DFT results

Compound, Space group, System, Functional, Remark, Result
Ba₃ZnN₂O, "P4/mmm, #123", "As atom occupying a N lattice site (As_N), 1/8 substitution", PET-OMat-S+D3(BJ) (machine-learned potential), -, substitution energy E_sub 0.27 eV
YCu₂Zn, "Pnma, #62", "neutral vacancy on the Cu sublattice (V_Cu) (9-fold site), 32-atom host supercell", HSE06 hybrid DFT, -, mean density of states in a window of roughly ±0.4 eV centred on E_F 0.434 states/eV per atom
TiMoSe₄, "Cm, #8", -, vdW-DF3-opt2, -, computed band gap 0.00 eV
SiO2, P1, "Sb substituting for Si (site 1 of 4), 1 in 16", HSE06 hybrid DFT, doubtful: it includes the strain energy of another functional's geometry, substitution energy E_sub 6.68 eV
Sn₄SbP₂, "R3̄m, #166", "Al atom occupying a Sn lattice site (Al_Sn) (6-fold site), 1/16 substitution", r2SCAN meta-GGA, -, substitution energy E_sub -0.07 eV
HfZr₃O, "R3̄m, #166", "Se atom occupying an O lattice site (Se_O), 1/7 substitution", r2SCAN meta-GGA, -, cell length a 6.504 Å; c lattice constant 7.969 Å; avg. dopant–NN distance (6 neighbors) 2.545 Å; relative variation of the volume per atom 4.282 %
chalcopyrite GaAlAs₂, "I4̄2d, #122", -, HSE06 hybrid DFT, -, computed direct band gap 2.078 eV
HfNb₂TiO₈, "Pmm2, #25", "neutral Ti antisite on the Nb site (Ti_Nb) (site 1 of 2), 24-atom host supercell", PBEsol+DMFT, -, largest paramagnetic-state d-shell local moment at long times 0.154 μB; maximum equal-time d-shell moment 1.413 μB
Y6MnSn2, P-62m, "(10-10) surface, 14.0 Å film", optB88-vdW, -, work function φ 2.64 eV
Cu₆InSi, "Pmm2, #25", "neutral vacancy on the In sublattice (V_In), 32-atom host supercell", HISS, -, mean density of states in a window of roughly ±0.4 eV centred on E_F 0.226 states/eV per atom
ScAlTa₂O₈, "Cmmm, #65", -, MACE-MPA-0 (machine-learned potential), -, bulk modulus K 190 GPa
TiSiGe, "Fdd2, #43", -, vdW-DF2, -, computed band gap 0.00 eV
chromium antimony trisulfide (CrSbS₃), "Pnma, #62", "(001) surface, t_film = 18.8 Å", DFT (PBEsol), -, E_vac − E_CBM 4.55 eV
Mg₂CdZnO₄, "Pm, #6", "neutral vacancy on the Cd sublattice (V_Cd) (site 2 of 2), 32-atom host supercell", r2SCAN meta-GGA, -, M_tot per cell 2 μB; largest local spin magnetic moment μ_spin 0.512 μB
Ba₃SrLa₄N₄Se₄, "P1, #1", -, DFT (PBEsol), -, computed band gap 1.13 eV
RuAl2, I4/mmm, "Hf substituting for Ru, 1 in 9", AM05, -, M_tot per cell 0.001 μB; largest local spin magnetic moment μ_spin 0.000 μB
Cu₂ZrS₃, "Cm, #8", -, r2SCAN meta-GGA, -, crystallographic density D_x 4.928 g/cm3; average nearest-neighbour interatomic distance 2.317 Å; mean bond length at the Zr site for 4-fold coordination 2.553 Å
InAg6Al, P4/mmm, -, DFT (PBEsol), doubtful: two programs disagree under PBEsol, index of refraction at 193 nm 0.980
CdHgZn6Se8, P-42m, "neutral Se interstitial, 32-atom cell, from the pure elements", r2SCAN meta-GGA, -, E_form 1.98 eV
Sc₆MnAs₂, -, "(101̄0)-oriented film, about 12 Å thick, orientation given in the ordered crystal's axes, with hafnium in place of the outermost scandium", DFT (PBEsol), -, work function φ 3.56 eV
PtGeSb, P21/c, -, r2SCAN meta-GGA, -, heat of formation -0.46 eV per atom
CaPt2AlSi, P4/nmm, "(100) surface, 4.1 Å film", DFT (PBEsol), -, specific surface energy 1.25 J m-2
Fr₂AsOF₅, "I4mm, #107", -, SCAN, doubtful: it includes the strain energy of another functional's geometry, heat of formation -2.53 eV per atom
Ti₃AgAl₄, "P2/m, #10", -, DFT-LDA, -, mean density of states in a window of roughly ±0.4 eV centred on E_F 0.747 states/eV per atom